Calculated properties

Mo₅W₃ in No. 10 was studied in EAM (force field), where its lowest optical phonon at the zone centre (negative if imaginary) equals 137.3 cm⁻¹.